Computed values

According to r2SCAN, La₂MgSi₃Zn₄ [P-4m2] has a wavelength of the reflectance dip of 650 nm and a reflectivity at the dip of 50 %.
According to r2SCAN, Ir₂SrZn₅ [Immm] has a wavelength of the reflectance dip of 580 nm and a reflectivity at the dip of 55 %.
According to r2SCAN, AgIn₄Zn [P4/mmm] has a wavelength of the reflectance dip of 400 nm and a reflectivity at the dip of 75 %.
According to r2SCAN, Cd₂NaPt [Fm-3m] has a wavelength of the reflectance dip of 480 nm and a reflectivity at the dip of 47 %.